Calculated properties

| Compound | Case | Method | Remark | Result |
|---|---|---|---|---|
| amorphous-phase In2O3 | In atom (with a share of the trapped electrons; neighbours O at 2.08, 2.20, 2.23 and 2.27 Å; nearest metal In at 3.09 Å; 1.98 Å from the defect) at an O vacancy (charge 0; the missing O was bonded to 4 In; nearest metals In at 1.7 Å, In at 2.0 Å, In at 2.3 Å, In at 2.7 Å and In at 3.4 Å) | HSE06 on r2SCAN geometries | such values missed their lab check, which had only other elements; a learned potential made the glass | quadrupole coupling C_Q of ¹¹⁵In -144 MHz; field-gradient asymmetry η 0.81 |
| amorphous In-Ga-Zn oxide (In:Ga:Zn = 1:2:1) | In atom (bonded to 5 O; 3.60 Å from the defect) at an O vacancy holding one H (charge -1; as H on metal; the missing O was bonded to 2 Ga and 1 Zn; nearest metals Ga at 1.4 Å, Ga at 2.1 Å, Zn at 2.6 Å, Ga at 2.9 Å and Ga at 3.1 Å) | LAK on r2SCAN geometries | such values missed their lab check, which had only other elements; a learned potential made the glass; it may ionize in a larger cell; metals trap two of the electrons, and in HSE06 such forms are almost never as stable as charge +1 | quadrupole coupling C_Q of ¹¹⁵In -94 MHz |